Computed values

## BaNi3Au2 (P6/mmm)
r2SCAN results
Ni NQCC (absolute value): 9.94 MHz
maximum nickel nuclear quadrupole resonance (NQR) frequency: 5.00 MHz
EFG tensor eigenvalue V_zz for Au: -37.4 ×10²¹ V/m²
gold electric field gradient (EFG) asymmetry parameter: 0.00
Au NQCC (absolute value): 494 MHz
maximum gold nuclear quadrupole resonance (NQR) frequency: 247 MHz